| crystal | case | functional | remark | result |
|---|---|---|---|---|
| amorphous InGaZnO4 with a low mass density of 5.24 g cm⁻³ | O atom (bonded to 1 Ga and 2 Zn; 3.36 Å from the defect) at an O vacancy (charge 0; the missing O was bonded to 2 Ga and 2 Zn; nearest metals Ga at 1.5 Å, Ga at 1.6 Å, Zn at 2.5 Å, Zn at 3.3 Å and Zn at 3.6 Å) | r²SCAN | not checked against measurements; a learned potential made the glass; with the core hole its sign may differ | initial-state O 1s binding-energy shift (relative to its element's mean in the defect-free film) -0.37 eV; initial-state O 1s binding-energy shift (relative to the same atom without the defect) 0.14 eV |
| hydrogen-passivated Si0.5Ge0.5(100)-2×1 surface (one H on each dimer atom) | surface Ge atom (bonded to H and 2 Ge, and to Zn of the adsorbate; 0.2 Å above the adsorbate-free surface's top heavy atom) beside reacted ZnEt2 (split into C2H5Zn (on Ge) and C2H5 (on Si)), areal coverage of 0.82 per square nanometer | r²SCAN ΔSCF on r²SCAN+rVV10 geometries | its lab check passed, but had no case like this; one random arrangement of the alloy; a 3p hole stands in for the 3d one; other products may be lower | core-level Ge 3d5/2 binding energy (from the vacuum level of the adsorbate-free surface, calibrated to one measured line) 33.61 eV; core-level Ge 3d5/2 binding-energy shift (relative to the substrate's own line) -0.02 eV; initial-state part of the Ge 3d5/2 shift (relative to the substrate's own line) -0.21 eV; final-state (screening) part of the Ge 3d5/2 shift (relative to the substrate's own line) 0.19 eV |